Simulation summary

## InGaZnO₄ quenched into the amorphous state at 3 K ps⁻¹, In atom (bonded to 5 O; to 6 O without the defect; 2.51 Å from the defect) at an O vacancy (charge +2; the missing O was bonded to 1 In, 1 Ga and 2 Zn; nearest metals Zn at 2.2 Å, In at 2.5 Å, Ga at 2.7 Å, Zn at 3.0 Å and In at 3.5 Å)
HSE06 on r²SCAN geometries results
remark: such values missed their lab check, which had only other elements; a learned potential made the glass; includes a lasting rearrangement of the glass
quadrupole coupling constant C_Q of ¹¹⁵In: -367 MHz